Simulation summary

Formula & Space group & Functional & Remark & ΔH_f [eV per atom] & observed \\
\hline
U2W & I4/mmm, #139 & hybrid DFT (HSE06) & doubtful: it includes the strain energy of another functional's geometry & 0.25 & - \\
ordered W0.5Mo0.5Te2 & Cmm2, #35 & DFT (LDA) & doubtful: it includes the strain energy of another functional's geometry & -0.18 & - \\
alpha-Cr5Al8 & - & DFT (r2SCAN) & doubtful & -0.05 & formation enthalpy -197 kJ/mol, or -0.157 eV/atom (γ2) \\
MgBe2Se3 & Cc, #9 & DFT-PBEsol & - & -0.90 & - \\
BaSrMgHgN & Pmmm & DFT (LDA) & doubtful: it includes the strain energy of another functional's geometry & -0.63 & - \\
Mg6In2Ga & P-62m & r²SCAN+SOC & doubtful: it includes the strain energy of another functional's geometry & -0.14 & - \\
SnGeS4 & I-4 & DFT (LDA) & doubtful: it relaxed to a cell whose proportions differ from the given one's by over 8% & -0.39 & - \\
BaCaPb & P4/nmm, #129 & WC & doubtful: it includes the strain energy of another functional's geometry & -0.63 & - \\